compound, system, theory, remark, Mo 3d5/2 core-level binding energy relative to EF (calibrated against one experimental peak) [eV], Mo 3d5/2 chemical shift referenced to the substrate's own Mo 3d5/2 line [eV], initial-state part of BE(Mo 3d5/2) − BE(substrate Mo 3d5/2) [eV], screening component of the substrate-referenced molybdenum 3d5/2 binding-energy shift [eV]
clean Mo(110) surface, "surface Mo atom (bonded to 2 H and 10 Mo, and to Se of the adsorbate; 0.1 Å above the adsorbate-free surface's top heavy atom) beside reacted H2Se (split into Se (on Mo) and 2 × H (on Mo)), adsorbate coverage of 0.89 per nm²", r2SCAN ΔSCF on r2SCAN+rVV10 geometries, "its lab check passed, but had no case like this; other products may be lower", 227.98, 0.08, 0.25, -0.17